compound  symmetry  system  measured  theory  remark  result
In2Ni  Fm-3m  -  -  PET-OMat-S (machine-learned potential)  -  arithmetic mean of the Voigt and Reuss shear moduli 30.22 GPa; isotropic Young's modulus in the Voigt–Reuss–Hill (VRH) scheme 79.79 GPa; elastic tensor component C11 120.8 GPa; elastic tensor component C12 50.64 GPa; elastic tensor component C44 27.36 GPa; ν_H 0.320
NbHfSr2O6  P4/mmm  at 3 GPa  -  DFT (r2SCAN)  -  cell volume per atom 13.4 A^3/atom
W2FeTlO8  P2/c  -  -  PBE+U  -  net spin moment 0.00 Bohr magnetons per atom
gray tin (tin)  -  -1% biaxial strain in the (111) plane  unstrained Sn (α, Fd-3m): band gap 0.0 eV (300 K)  RPBE  -  calculated band gap E_g 0.00 eV
Sc5GaN6  Cm  -  -  DFT (PBE)  -  Sc-site bond length averaged over the 4 nearest neighbours 2.156 Å
HgCd4Se2Te3  Imm2  -0.5% biaxial strain in the (100) plane  -  DFT (PBE)  doubtful: the gap is so narrow that the bands may be crossed or inverted  calculated band gap E_g 0.09 eV
TaTiSi2  P-6m2  -2.4% biaxial strain in the (010) plane  -  DFT (PBEsol)  -  electronic density of states near the Fermi level (within about 0.2 eV) 0.520 states/eV per atom; Fermi velocity averaged over the Fermi surface 5.424 10⁵ m/s
WGeSi  I4mm  -  -  DFT (PBEsol)  -  length of lattice vector a 3.252 Å; c-axis lattice parameter 8.003 Å; theoretical density 11.16 g cm⁻³; ⟨d_NN⟩ 2.627 Å; shortest W nearest-neighbour distance 2.629 Å; largest W–ligand distance in the first coordination shell 2.727 Å
Mg3S2Se  P-3m1  +2% biaxial strain in the (11-20) plane  -  DFT-LDA  -  strain energy 7.079 meV/atom; ⟨σ_∥⟩ (tension positive) 3.141 GPa
lutetium niobate  P-4m2  -  -  DFT (r2SCAN)  without LO-TO splitting  highest Γ-point phonon frequency 658 1/cm
CuLuCsO3  Imm2  -  -  DFT (PBEsol)  -  electronic density of states near the Fermi level (within about 0.2 eV) 0.219 states/eV per atom
NiCo3Si4  R3  -4.5% uniaxial strain along [1-100]  -  PW91  -  electronic density of states near the Fermi level (within about 0.2 eV) 0.400 states/eV per atom
perovskite SrTaNO2  I4/mcm  -  -  DFT (PBEsol)  -  cell volume per atom 12.8 A^3/atom
MoSSe  -  freestanding sheet  -  DFT (PBE)  doubtful  work function 5.06 eV
MoAg  Cmmm  -0.8% biaxial strain in the (001) plane  -  PET-OMat-S (machine-learned potential)  -  cell volume per atom 16.2 A^3/atom
Pt2HfSSe5  -  freestanding sheet, -2% uniaxial strain along a shortest lattice vector  -  DFT (PBE)  -  calculated band gap E_g 0.63 eV
ReVS4  -  freestanding sheet, on the lattice of MoReS4  -  DFT (PBE)  -  conduction band minimum below the vacuum level 4.68 eV
IrMo3  Pm-3n  -1.2% biaxial strain in the (001) plane  -  DFT (PBEsol)  -  cell volume per atom 14.8 A^3/atom
BiGaAu2Nd2  P-6m2  -  -  DFT (PBEsol)  -  length of lattice vector a 4.702 Å; c-axis lattice parameter 7.526 Å; theoretical density 11.07 g cm⁻³; ⟨d_NN⟩ 2.883 Å
AlInO3  R3c  +4.5% biaxial strain in the (11-20) plane  -  DFT (PBEsol)  -  length of lattice vector a 5.291 Å; c-axis lattice parameter 13.98 Å; theoretical density 5.806 g cm⁻³; ⟨d_NN⟩ 1.951 Å; shortest O nearest-neighbour distance 1.884 Å; largest O–ligand distance in the first coordination shell 2.317 Å
h-boron nitride  -  -  band gap 5.95 eV (hexagonal, single crystal, direct)  GW (G0W0 from PBE)  -  calculated band gap E_g 5.09 eV
Si5C3  P-43m  +1.5% biaxial strain in the (001) plane  -  PET-OMat-S (machine-learned potential)  -  lowest zone-centre optic mode frequency (negative when imaginary) 252.0 1/cm
V2YLaO6  P-3m1  spins ferromagnetic  -  hybrid DFT (HSE06)  -  net spin moment 0.40 Bohr magnetons per atom
ordered Ta0.2Nb0.8P  P-6m2  +1% biaxial strain in the (0001) plane  -  DFT (PBEsol)  -  cell volume per atom 15.7 A^3/atom
CdMnSeTe  P3m1  -  -  DFT (PBEsol)  doubtful: it includes the strain energy of another functional's geometry  formation enthalpy -0.22 eV per atom
Sn3GeSi2N8  Pm  +3% biaxial strain in the (001) plane  -  DFT (PBEsol)  -  cell volume per atom 14.0 A^3/atom
anatase titanium dioxide  -  -  -  DFT (PBEsol)  -  lowest zone-centre optic mode frequency (negative when imaginary) 139.6 1/cm
WPb2TeO8  I-4  on the lattice of Ba2WTeO8  -  HSE06@PBE  -  calculated band gap E_g 4.04 eV
HfZrSe4  R-3m  -1.5% biaxial strain in the (0001) plane  -  DFT (PBEsol)  -  calculated band gap E_g 0.00 eV
Al3PAsSb  P3m1  -  -  DFT (r2SCAN)  without LO-TO splitting  highest Γ-point phonon frequency 423 1/cm
ordered In0.5Sc0.5N  C2/m  -  -  PET-OMAD-S (machine-learned potential)  -  lowest zone-centre optic mode frequency (negative when imaginary) 126.3 1/cm
Nb2LiNaO6  R3  -  -  MACE-MPA-0 (machine-learned potential)  without LO-TO splitting  highest Γ-point phonon frequency 871 1/cm